First-principles data

Within r²SCAN, BaHBr2 (space group Pm) is found to have an energy of formation of -1.98 eV per atom. A thin film exposing the (10-10) face of Bi2PdCa6 (slab thickness of about 7 Å, indexed in the ordered cell, Ca atoms nearest the surface replaced with Sr) was studied in r²SCAN, where its work function equals 2.60 eV.